columbite TiO$_2$, Ir atom occupying a Ti lattice site, 1 out of 8 by MACE-MPA-0 (machine-learned potential) → substitution energy 7.45 eV
GaIn$_7$P$_6$Sb$_2$ in Cm, Ge atom occupying an In lattice site (site 4 of 5), 1 out of 14 by HSE06 (remark: doubtful: it includes the strain energy of another functional's geometry) → substitution energy 1.44 eV
Pb3SSeTe in P3m1, bismuth substitutional on selenium (site 2 of 2), 1 out of 6 by r2SCAN (remark: doubtful) → substitution energy 2.25 eV
SnGeSi$_6$ in P3m1, As atom occupying a Ge lattice site, 1 out of 4 by LDA (remark: doubtful: it includes the strain energy of another functional's geometry) → substitution energy 0.38 eV
NiAs-type CuSn in P6$_3$/mmc, Sb atom occupying a Sn lattice site, 1 out of 16 by MACE-MPA-0 (machine-learned potential) → substitution energy -0.02 eV
stannite ZnCu$_2$GeSe$_4$, Te atom occupying a Cu lattice site, 1 out of 10 by r²SCAN+rVV10 → substitution energy 2.68 eV
In$_3$Sc$_2$Y$_3$N$_8$ in Cm, Zr atom occupying a Sc lattice site (site 2 of 2), 1 out of 4 by vdW-DF3-opt2 (remark: doubtful: it includes the strain energy of another functional's geometry) → substitution energy 0.14 eV
CdCu$_2$Ca$_5$ in Fmmm, Sr atom occupying a Ca lattice site (9-fold site), 1 out of 20 by r2SCAN → substitution energy 0.17 eV
Pb$_2$TlLiO$_6$ in R3, In atom occupying a Pb lattice site (site 2 of 2), 1 out of 8 by LDA (remark: doubtful: it includes the strain energy of another functional's geometry) → substitution energy 0.08 eV
Mn$_3$CrS$_6$ in R$\bar{3}$, Zn atom occupying a Mn lattice site (site 2 of 2), 1 out of 9 by PET-OMat-S (machine-learned potential) → substitution energy 0.70 eV
Nb$_6$Mg$_3$O$_{11}$ in P$\bar{3}$m1, As atom occupying an O lattice site (next to 1 Mg and 3 Nb), 1 out of 22 by PBEsol → substitution energy 5.82 eV
Sr2Pt6BSb in R-3m, Ga substituting for B, 1 in 4 by r²SCAN+SOC (remark: doubtful: it includes the strain energy of another functional's geometry) → substitution energy 0.92 eV
MgSiO3 post-perovskite in Cmcm, Be substituting for Mg, 1 in 6 by LDA (remark: doubtful: it includes the strain energy of another functional's geometry) → substitution energy 1.09 eV
LiMgH3 in R-3, Co substituting for Li, 1 in 8 by WC (remark: doubtful: it includes the strain energy of another functional's geometry) → substitution energy 1.59 eV
Ta4AuC2As in P-6m2, Sb substituting for As, 1 in 4 by r²SCAN+SOC → substitution energy 1.81 eV
ZnGa2O4 in Imma, Al substituting for Zn, 1 in 4 by PBEsol → substitution energy -2.68 eV